Computed values

We ran r²SCAN+rVV10 on the reaction N(g) → N(surface) on N/W(110) with 7.1 N atoms nm⁻² adsorbed on the originally clean surface (0.85 nm² surface cell) (remark: this method missed its lab check) and found that its mean reaction energy (from zero up to this coverage) is -6.82 eV.

When the Li-Zn pair (Li_Ga–Zn_Ga) in β-Ga2O3 (charge 0, spin 1/2, on the Ga site with 4 O at a mean 1.84 Å and the Ga site with 4 O at a mean 1.84 Å, about C1 symmetry, nucleus: Ga with 4 O at 1.82 to 1.87 Å, 1.87 Å from the atom with the most spin) is calculated with DD-PBE0 on HSE06 geometries (remark: the isotropic part lacks core polarization), the isotropic ⁶⁹Ga hyperfine coupling a is -75.5 MHz and the axial ⁶⁹Ga hyperfine coupling b (A∥ = a + 2b) is 1.35 MHz.

When the product complex of the gas-phase silylation NbBr5 + Si2Cl6 → Nb(SiCl3)Br4 + SiBrCl3 (singlet) is calculated with ωB97X-D3(BJ), the entropy at 298 K and 1 bar relative to the separated reactants is -167.8 J/(mol K), the Nb-Cl distance (additional bond between the two reactants) is 2.95 Å, the Nb-Cl Mayer bond order (additional bond between the two reactants) is 0.31 and the total Hirshfeld charge on the first reactant's atoms is 0.02 e.

When CoSi (P213) (B20 structure, in tension along [110], other stresses relaxed) is calculated with RPBE (remark: not checked against measurements), the engineering tensile strain at the peak stress is 13.5 %.

When the band of the N-H stretch of NH bonded to Hf and N (one mode per cell) at the reacting site after the step O-HfCl3* + Me2NNH2 → O-HfCl2(NHNMe2)* + HCl (earlier: HfCl4 binds at O-H and loses Cl as HCl) on α-cristobalite SiO2(101) surface with 4.9 single silanol groups per nm² (cell area 1.6 nm²) is calculated with PBEsol (remark: the product may have lower forms), the mean length of the stretching bonds is 1.024 Å.

When interstitial Re (Re_i) diffusion in orthorhombic IrSi (Pnma) (lattice parameters b < a < c) is calculated with RPBE on r²SCAN geometries (remark: not checked against measurements), the migration barrier (along [010]) is 2.13 eV, the migration barrier (in all three dimensions) is 2.37 eV and the solution energy at the highest saddle (against bulk Re) is 4.84 eV.

We ran r²SCAN+rVV10 on rescaled rev-vdW-DF2 geometries on substitutional Hf replacing one N atom at a depth of 0.8 Å beneath the N-terminated ε-TaN(10-11) surface (off-site relaxation of Hf) (remark: the same calculation in rev-vdW-DF2 missed its lab check on pure metals; reference state: metastable, as a structure with a displaced host atom lies over 1 eV lower) and found that its segregation energy (from the like site 4.8 Å deep, negative if this site is favored) is -9.06 eV.

We ran r²SCAN+rVV10 on a polar orthorhombic Hf0.5Zr0.5O2(111) thin film (space group Pca2_1) with iridium (111) top and bottom electrodes shorted together (6 cation planes thick, ordered alloy, fcc Ir strained to fit the film, abrupt single-domain model, polarization counted from cubic fluorite, with 1/2 H added for each outermost cation at its top interface, polarized away from the top interface, planes counted from the interface that the polarization points away from) (remark: not checked against measurements) and found that its density of states at the Fermi level in cation plane 1 is 0.026 per eV per cation, its density of states at the Fermi level in cation plane 2 is 0.0015 per eV per cation, its density of states at the Fermi level in cation plane 3 is 9.4e-05 per eV per cation, its density of states at the Fermi level in cation plane 4 is 0.00014 per eV per cation, its density of states at the Fermi level in cation plane 5 is 0.0032 per eV per cation and its density of states at the Fermi level in cation plane 6 is 0.059 per eV per cation.

We ran ωB97M-V//r²SCAN+rVV10 on the reaction Ti(OiPr)4* + 4 H* (on O) → Ti vacancy holding 4 H + Ti(OiPr)4(g) at a top Ti atom (originally bonded to 5 O) on clean TiO2(110) (rutile) (1.15 nm² surface cell) (remark: not checked against measurements; a state may be metastable; crowded by its periodic images; sensitive to the slab's thickness) and found that its desorption energy of the etch product is 2.54 eV.

When Se on O's site in HfZrO4 (Cmmm) (on the 4j site with 2 Hf + 1 Zr neighbours at a mean 2.10 Å) is calculated with HSE06 (remark: an unsure finite-size correction; the host's gap may be too narrow), the transition level above valence band (+6/+4) is 1.57 eV and the transition level below conduction band (+6/+4) is 3.79 eV.

When CH3 adsorbed on the (10-11) facet of Ni2Al3 with Al as the terminating layer is calculated with optB88-vdW//rev-vdW-DF2 (remark: the same calculation in rev-vdW-DF2 missed its lab check), the adsorption energy (negative if bound) is -2.64 eV and the formation energy (against CH4(g) and H2(g)) is -0.23 eV.

When Re diffusion by exchange with a vacancy in cubic RuSi (Pm-3m) (Ru sublattice, paired with V_Ru, rich limits at the elemental references or the onset of spontaneous vacancy formation, other compounds not considered) is calculated with PBEsol on r²SCAN geometries (remark: the same calculation in r2SCAN missed its lab check; diffusion in real samples may be far faster), the activation energy of diffusion with equilibrium vacancies (Ru-rich) is 5.99 eV and the activation energy of diffusion with equilibrium vacancies (Si-rich) is 5.07 eV.

We ran r²SCAN+rVV10 with HSE06 band edges on Bi-site Pt (Pt_Bi) in alpha-Bi2Se3 (remark: a charge may not be stable; a further charge may be stable; this method missed its lab check) and found that its highest stable charge is 1 e and its lowest stable charge is -1 e.

We ran ωB97M-V/SMD//B3LYP-D4 on the aqueous cleavage of the Si-O bond of Si(CH2OH)(OH)2-OSiH3 (a cluster model of a low-k film or a silane's monolayer) by H3PO4 (3 further explicit waters, etchant at 1 mol/L, associative path) (remark: this method missed its lab check) and found that its Gibbs energy barrier at 25 °C (largest rise from the reactants or any minimum reached first) is 64.2 kJ/mol, its log10 of the Eyring rate per bond in s⁻¹ (25 °C, 1 mol/L of etchant) is 1.5 and its log10 of the second-order Eyring rate constant per bond in L mol⁻¹ s⁻¹ (25 °C, dilute limit) is 1.5.

When an O atom (bonded to 2 Ga and 1 Zn; 3.29 Å from the defect) at an O vacancy with one H 2.2 Å away (charge -1; as H on metal; the missing O was bonded to 1 Ga and 3 Zn; the metals nearest to the vacant site are Ga at 1.5 Å, Zn at 1.7 Å, Zn at 1.8 Å, Zn at 2.0 Å and Ga at 3.3 Å) in amorphous Ga-Zn oxide (Ga:Zn = 1:1) is calculated with LAK on r²SCAN geometries (remark: such values missed their lab check; a learned potential made the glass; metals trap two of the electrons), the quadrupole coupling C_Q of ¹⁷O is 5.06 MHz.

When an N atom (in C2H8N, which has no bond to the surface; bonded to 2 H and 2 C; donating 2 H bonds to O) of reacted HNMe2 (turned into C2H8N (with H from the slab, with no bond to the surface)) on AlN(0001), with OH on three in four of the top Al atoms and H2O on the rest (coverage 1.00 per nm²) is calculated with HSE06 ΔSCF on r²SCAN+rVV10 geometries (remark: not checked against measurements; the slab has an unscreened polarization field; the surface is metastable, as it has a lower form; other products may be lower), the core-level N 1s binding-energy shift (relative to N bonded to H and 2 C in gaseous HNMe2) is 1.59 eV.

When (Be + Sb)-doped rutile TiO2 (16-f.u. cell, Ti sites substituted with 1 Be and 2 Sb) (space group P1, fully optimized lattice, most stable atomic arrangement found) is calculated with HSE06 on r²SCAN+rVV10 geometries (remark: not checked against measurements; the rutile cell is partly reconstructed; the rutile cell can't hold a distortion that may lower it), the computed band gap is 3.57 eV.

When gaseous GaCl2 (name: gallium dichloride) is calculated with G0W0@ωB97X-D3(BJ)//ωB97X-D3(BJ) (remark: not checked against measurements), the binding energy of occupied level 7 (counted from the highest, with levels of like energy grouped) is 13.5 eV, the binding energy of occupied level 8 (counted from the highest, with levels of like energy grouped) is 15.1 eV, the binding energy of occupied level 9 (counted from the highest, with levels of like energy grouped) is 15.7 eV, the binding energy of occupied level 10 (counted from the highest, with levels of like energy grouped) is 24.9 eV, the binding energy of occupied level 11 (counted from the highest, with levels of like energy grouped) is 25.1 eV and the binding energy of occupied level 12 (counted from the highest, with levels of like energy grouped) is 27.8 eV.

When a vacancy on a Mo site near the interface of amorphous HfO2 on monolayer MoS2 (depth 3.1 Å in the MoS2 monolayer from interface 2, 6 S neighbours) is calculated with HISS (remark: one site in one model; the carrier is trapped on other atoms nearby; not converged with the cell's size; the same calculation in HSE06 missed its lab check), the effective correlation energy U (charge 0) is -0.39 eV, the effective correlation energy U (charge -1) is 0.60 eV and the effective correlation energy U (charge -2) is 0.63 eV.

We ran r2SCAN on an ordered alloy with Al on 1 of 8 In sites in InP (F-43m) (neutral In7AlP8 cell of symmetry F-43m, in tension along [111], other stresses relaxed) and found that its shortest Al-P distance (among the unstrained crystal's neighbours, at the highest stress) is 2.41 Å, its longest Al-P distance (among the unstrained crystal's neighbours, at the highest stress) is 2.92 Å, its shortest In-P distance (among the unstrained crystal's neighbours, at the highest stress) is 2.56 Å and its longest In-P distance (among the unstrained crystal's neighbours, at the highest stress) is 2.97 Å.

We ran r²SCAN+rVV10 on TiO2-terminated tetragonal SrTiO3(001), initially clean, with 9.9 HF nm⁻² adsorbed (1.21 nm² surface cell) (remark: a rebuilt layer, which a real surface needn't reach) and found that its mean Bader charge before the modification (lifted surface O bonded to 3 H of the added atoms) is -1.25 e and its mean Bader charge after the modification (lifted surface O bonded to 3 H of the added atoms) is -1.24 e.

We ran HISS on V_O defect in the interface region of a-Al2O3 on a-SiO2 (6.1 Å into the amorphous SiO2 from interface 1, total charge 0, reaction: among the atoms of Si-Si + HF, a step that breaks F-H and forms Si-H and Si-F) (remark: one path at one site in one model; may include a change elsewhere in the stack; not checked against measurements) and found that its energy of the final state relative to the neutral site alone and HF in the gas is -4.56 eV.

We ran rev-vdW-DF2//r²SCAN+rVV10 on the reaction H(g) → H(surface) on clean rutile SnO2(110) surface with 6.2 H nm⁻² adsorbed (1.29 nm² surface cell) (remark: not checked against measurements; a rebuilt layer, which a real surface needn't reach; electrons probably enter the slab's conduction band, so it's sensitive to the cell and method; sensitive to the slab's thickness) and found that its mean reaction energy (from zero up to this coverage) is -3.24 eV.

When the reaction Si-H + HCl → Si-Cl + H2 of one molecule with one Si-H bond in amorphous hydrogenated silicon-rich nitride (SiN:H) with 13 atomic percent hydrogen (simulation cell Si52N56H16) (at one 1.5 Å bond picked for a low transition state and for a low product, with the attacked Si bonded to 1 H, 2 N and 1 Si, and the leaving H to 1 Si) is calculated with r²SCAN+rVV10 (remark: this method missed its lab check on reaction energies; the glass is a bond-switching model), the free energy of reaction (each gas at 1 bar, with the by-product removed to the gas, 25 °C) is -1.26 eV, the free energy of reaction (each gas at 1 bar, with the by-product removed to the gas, 400 °C) is -1.20 eV and the free energy of reaction (each gas at 1 bar, with the by-product removed to the gas, 900 °C) is -1.13 eV.